1. Ge2SbTe2Se (space group Pm, monoclinic): vdW-DF-cx (remark: doubtful: it includes the strain energy of another functional's geometry) formation enthalpy 0.0 eV per atom
2. YHBrI (space group P-3m1): SevenNet-0+D3(BJ) (machine-learned potential) formation enthalpy -1.6 eV per atom
3. Ga4AlN2As3 (space group R3m): BEEF-vdW (remark: doubtful: it includes the strain energy of another functional's geometry) formation enthalpy -0.1 eV per atom
4. Mn2AlO6 (space group P-31m, trigonal): r²SCAN+rVV10 formation enthalpy -2.2 eV per atom
5. Cu2SiS3 (space group Fdd2, orthorhombic): r²SCAN+D3(BJ)-ATM (remark: doubtful: it includes the strain energy of another functional's geometry) formation enthalpy -0.6 eV per atom
6. RhNiAl2 (space group P4/mmm): r²SCAN+rVV10 formation enthalpy -0.9 eV per atom
7. NbS2 (niobium(IV) sulfide) (space group R3m, rhombohedral): r²SCAN+D3(BJ) formation enthalpy -1.3 eV per atom; vs expt.: NbS2 (phase not stated): formation enthalpy = -356 kJ/mol (298.15 K)
8. Ba2ZnO3 (space group C2/c, monoclinic): GAM (remark: doubtful: it includes the strain energy of another functional's geometry) formation enthalpy -1.9 eV per atom
9. VRh (space group Cmmm, orthorhombic): r²SCAN formation enthalpy -0.4 eV per atom
10. HfTi3CN2 (space group P1, triclinic): HSE (remark: doubtful: it includes the strain energy of another functional's geometry) formation enthalpy -1.4 eV per atom
11. CoPtCu4Al (space group Pm, monoclinic): HSE (remark: doubtful: the cell isn't fully relaxed) formation enthalpy -0.2 eV per atom
12. Ti2NbIn (space group Fm-3m): vdW-DF-cx (remark: doubtful: it includes the strain energy of another functional's geometry) formation enthalpy -0.1 eV per atom
13. Ti3Sn2N5 (space group C2/m, monoclinic): BEEF-vdW (remark: doubtful: it includes the strain energy of another functional's geometry) formation enthalpy -0.5 eV per atom
14. MnFe2Co9 (space group P4/mmm, tetragonal): SevenNet-l3i5 (machine-learned potential) formation enthalpy 0.1 eV per atom
15. Ta2MoS5Se (space group Cm, monoclinic): r²SCAN+D3(BJ)-ATM formation enthalpy -1.1 eV per atom
16. In5AlP4Sb2 (space group Cm): PET-MAD-S 1.6 (machine-learned potential) formation enthalpy -0.3 eV per atom